Calculated properties

crystal; case; theory; remark; core-level Al 2p3/2 binding-energy shift (relative to the substrate's own line) [eV]; initial-state part of the Al 2p3/2 shift (relative to the substrate's own line) [eV]; final-state (screening) part of the Al 2p3/2 shift (relative to the substrate's own line) [eV]
Al2O3 (amorphous, 7.2 surface OH per nm²); "surface Al atom (bonded to 5 O, and to O of the adsorbate; 3.4 Å below the adsorbate-free surface's top heavy atom) beside intact adsorbed H2O, 0.90 nm⁻² coverage"; r2SCAN ΔSCF on r2SCAN+rVV10 geometries; "one small patch, and a learned potential made the glass; the surface is metastable, as it has a lower form"; 0.09; -0.04; 0.13